Calculated properties

Compound	Symmetry	Case	Theory	Result	observed
B₄C	No. 8	geometry optimized at the r²SCAN+rVV10 level	r²SCAN	electronic part of the relative permittivity (εel) 6.78	-
rock-salt EuSe	-	-	HSE06	elastic stiffness coefficient c33 105 GPa; elastic stiffness coefficient c44 23.0 GPa; elastic stiffness coefficient c66 23.0 GPa	C44 = 22.8 GPa (cubic, 77 K)